Computed values

Ni_5 on Si(111):CH3, one CH3 per outermost Si atom, lowest form found, unreacted with the surface | GGA-PBEsol (remark: the same calculation in r2SCAN+rVV10 missed its lab check; may include a change of the surface itself; an atom lies within the surface; a larger cell may hold a lower, longer shape; the flat form isn't level) | energy per atom relative to the bulk metal 0.47 eV | binding energy per atom against free atoms (positive if bound) 4.99 eV | energy to split into adsorbed clusters of 3 and 2 atoms 1.03 eV
gaseous SiF3O, name: trifluorosiloxy radical | ωB97M-V//ωB97X-D3(BJ) | O 2p share of the extra electron's orbital in the relaxed anion 87 % | Si 3p share of the extra electron's orbital in the relaxed anion 6 % | F 2p share of the extra electron's orbital in the relaxed anion 5 % | root-mean-square radius of the extra electron's orbital in the relaxed anion 1.1 Å
non-crystalline In-Ga oxide of metal composition In:Ga = 2:1, O atom (bonded to 2 In and 1 Ga at 1.86 to 2.13 Å) (the higher in coupling of 2 such), defect-free, quenched sample 1 | HSE06 on r²SCAN geometries (remark: such values missed their lab check; a learned potential made the glass) | quadrupole coupling C_Q of ¹⁷O 6.03 MHz
YF3(s) (Pnma), etch reaction YF3(s) + 2 Hhfac(g) → YF(hfac)2(g) + 2 HF(g) | r²SCAN+rVV10 | overall reaction energy per atom removed 3.42 eV
water-induced Si–Si bond scission in the Si(SiH3)2(OH)-SiH3 cluster model of silicon in aqueous solution, 4 further explicit waters, in pure water, associative path | PBE0-D3(BJ)/SMD//B3LYP-D4 (remark: this method missed its lab check; the change with temperature is unreliable) | log10 of the Eyring rate per bond in s⁻¹ (80 °C, in pure water) -3.7 | log10 of the Eyring rate per bond in s⁻¹ (160 °C, in pure water) -2.3
reaction Zn(iPr-amd)(C2H5)* → Zn(C2H5)* + iPr-amd* on Cu(111), iPr-amd: N,N'-diisopropylacetamidinate | harmonic transition-state theory on rev-vdW-DF2 (remark: this method missed its lab check on barriers) | log10 of the forward rate constant in s⁻¹ (200 °C) 12.7 | log10 of the forward rate constant in s⁻¹ (300 °C) 12.7 | log10 of the forward rate constant in s⁻¹ (400 °C) 12.7 | log10 of the backward rate constant in s⁻¹ (300 °C, per site at unit coverages) 9.8 | log10 of the reaction probability per collision from the gas (300 °C) 0.0
hydroxylated anatase-phase TiO2 (001), terminal OH site density 4.7 per nm², reaction O-H* + HfCl4 → O-HfCl3* + HCl (first ligand exchange), 1.28 nm² cell | ωB97M-V//r²SCAN+rVV10 (remark: r2SCAN+rVV10 missed its lab check on barriers; a lower path may exist) | activation barrier (from the adsorbed state) 0.89 eV | transition-state energy (relative to the separated reactants) -0.60 eV | reverse barrier (from the adsorbed products) 0.57 eV | overall barrier (largest rise from any state to a later one, desorption included) 0.89 eV
bare (110) face of tungsten, reaction Ru(tmm)(CO)3 → Ru(tmm)(CO)3* (between the inhibitors; Ru(tmm)(CO)3 = tricarbonyl(trimethylenemethane)ruthenium) at a full inhibitor layer of butanal (bound by butanal → C4H7O* + ½ H2; 4.0 per nm²), less one molecule per cell,, 1.48 nm² cell | optB88-vdW//r²SCAN+rVV10 (remark: not checked against measurements; the inhibitors move aside, over an unknown barrier) | reaction energy (from the separated reactants to the adsorbed products) -1.95 eV
*AlHBr2 → *AlBr2 + *H over Mo(110) | RPBE//rev-vdW-DF2 (remark: this method puts whole depositions too far uphill) | reaction energy (each species adsorbed separately) -0.09 eV
non-crystalline Si2N2O with functional groups at areal densities of 1.7 nm⁻² (NH2), 3.4 nm⁻² (OH) and 3.4 nm⁻² (NH), etch step (*NH)2(*O)Si(OH) + HF(g) → (*NH)2(*O)SiF + H2O(g) (HF replacing OH), at the Si that starts bonded to O at 1.62, O at 1.66, N at 1.70 and N at 1.73 Å, whose 1.62 Å bond breaks, 1.18 nm² cell | HSE06-D3(BJ)//r²SCAN+rVV10 (remark: r2SCAN+rVV10 missed its lab check on barriers; its edge-sharing tetrahedra may be unusually reactive; one patch of a glass that a learned potential made; one site of one small amorphous model; the surface is metastable, as it has a lower form) | activation barrier (from the adsorbed state) 1.35 eV | transition-state energy (relative to the separated reactants) 0.77 eV | reverse barrier (from the adsorbed products) 1.42 eV
wet-etch step in which aqueous OH⁻ breaks the Si-O bond of the SiO2 cluster model Si(OSiH3)2F-OSiH3, 3 further explicit waters, etchant at 1 mol/L, associative path | PBE0-D3(BJ)/SMD//B3LYP-D4 (remark: this method missed its lab check) | Gibbs energy barrier at 25 °C (largest rise from the reactants or any minimum reached first) 46.5 kJ/mol | log10 of the Eyring rate per bond in s⁻¹ (25 °C, 1 mol/L of etchant) 4.6
a-InGaZnO (In:Ga:Zn = 3:1:1), In atom (with a share of the trapped electrons; neighbours O at 2.18, 2.19, 2.25, 2.26 and 2.63 Å; nearest metal In at 2.81 Å; 2.8 Å from the defect) at interstitial H (charge -1; as a hydroxyl; nearest metals In at 2.5 Å, Zn at 2.7 Å, In at 2.7 Å, In at 2.8 Å and In at 3.1 Å) | r²SCAN ΔSCF (remark: not checked against measurements; a learned potential made the glass; it may ionize in a larger cell; metals trap two of the electrons, and in HSE06 such forms are almost never as stable as charge +1; includes a lasting rearrangement of the glass; without the cell's charged background, about 0.2 eV higher per unit of positive charge) | core-level In 3d binding-energy shift (relative to its element's mean in the defect-free film) -0.39 eV